SrMgBiI [R-3m], sheet, 1 layer
functional: r²SCAN+D3(BJ)
ionization potential: 5.17 eV

zirconium niobium bismuth antimonide Zr₄Nb₄Bi₃Sb [Amm2]
functional: PET-OMat-S (machine-learned potential)
highest zone-centre vibration of the computed cell: 232.6 cm⁻¹

ScSb₃Se₄Te₂, Cd replacing Sb (site 3 of 3) in a sheet, 1 in 6
functional: r2SCAN
remark: doubtful
net spin moment of the cell: 0.056 μB
largest spin moment on one atom: 0.006 μB

intermetallic Sc₂RuSn [P4/mmm], (110) face, 4.5 Å film
functional: LDA
work function: 3.95 eV